* Zr2HfBa3As6 (C2/m, #12): GGA-PBEsol (remark: without LO-TO splitting) maximum zone-center phonon frequency (no LO-TO splitting) 196 cm^-1
* Ni3MnS4 (P-43m, #215): PET-OMat-S (machine-learned potential) (remark: without LO-TO splitting) maximum zone-center phonon frequency (no LO-TO splitting) 427 cm^-1
* C8H10 (Pbca, #61), under biaxial strain of -4.5% in the (100) plane, other dimensions fixed: HSE06+D3 (remark: without LO-TO splitting) maximum zone-center phonon frequency (no LO-TO splitting) 3440 cm^-1
* CdZn3Mg4S8 (C2, #5): PET-MAD-S 1.6 (machine-learned potential) (remark: without LO-TO splitting) maximum zone-center phonon frequency (no LO-TO splitting) 372 cm^-1